Within HSE06, K2NiF4-type AlNdCaO4 (space group I4mm) (remark: 4f levels left out) is found to have a calculated smallest direct gap of 5.21 eV. SnHfO4 (space group Cmmm) (temperature: 300) was studied in Boltzmann equation in PET-MAD, on a structure that the potential relaxed and DFT didn't, where its Tr(κL)/3 at 300 K (BTE, ML interatomic potential) equals 32.21 W/m-K, its maximum directional lattice thermal conductivity κ_lat at T = 300 K (BTE with MLIP force constants) equals 44.21 W/m-K, its phonon thermal conductivity κph in the direction where it is lowest, from the Boltzmann equation with an ML potential at 300 K equals 25.32 W/m-K, its lattice thermal conductivity anisotropy ratio κ_max/κ_min at 300 K (BTE, machine-learned potential) equals 1.75, its direction-averaged LTC in the isotopically pure limit at 300 K (MLP-based phonon BTE) equals 32.85 W/m-K and its average phonon broadening relative to mode frequency at 300 K from the BTE with a machine-learning force field equals 1.04 %. Within r2SCAN, Al3Ag5 (space group C2/m) is found to have a magnetization M of 0.00 μB/atom. Within HSE06, Si2Se (space group Cmcm) is found to have an electron complexity factor (HSE06) of 4.6, a minimum eigenvalue of the electron effective mass tensor at the HSE06 level of 0.14 m_0, a maximum eigenvalue of the electron effective mass tensor at the HSE06 level of 47.2 m_0, a minimum vertical separation between the two lowest conduction bands near the CBM (HSE06) of 0.66 eV, an assured Nv*K* for electrons (HSE06) of 4.6 and an assured DOS mass md* for electrons from HSE06 of 0.88 m_0. Within G₀W₀@r²SCAN, Os3Mo (space group Pm-3m) is found to have an inelastic lifetime τ of 2 eV electrons in the G0W0 approximation of 8.3 fs, an electron IMFP at 2 eV (G0W0) of 6.1 nm, an electron IMFP at 5 eV (G0W0) of 1.5 nm, a G0W0 hole lifetime at 2 eV of 7.3 fs and a hole IMFP at 2 eV (G0W0) of 3.4 nm. Within HSE06, Zr3O3N2 (space group Cmcm) is found to have a calculated smallest direct gap of 4.24 eV, a calculated Eg^SOC of 4.11 eV, a density ρ of 5.11 g/cm^3 and a ΔE vs. competing phases of -12 meV atom⁻¹. V2Cs4O7 (space group C2/m) was studied in r²SCAN+U, where its B0 equals 30 GPa. GaInZn3O6 (space group R3m) was studied in r2SCAN, where its a-axis lattice thermal conductivity at 300 K (r2SCAN, phonon BTE) equals 27.76 W/m-K, its lattice thermal conductivity along the b axis at 300 K (BTE, r2SCAN) equals 27.76 W/m-K, its r2SCAN BTE lattice thermal conductivity along c at 300 K equals 14.24 W/m-K, its cutoff MFP giving half of the total lattice thermal conductivity at 300 K by the BTE with the r2SCAN meta-GGA equals 125.7 nm, its isotopically pure average lattice thermal conductivity at 300 K (r2SCAN, BTE) equals 24.20 W/m-K and its τ_4ph⁻¹/τ_tot⁻¹ for heat-carrying modes (r2SCAN-BTE, T = 300 K) equals 7.3 %.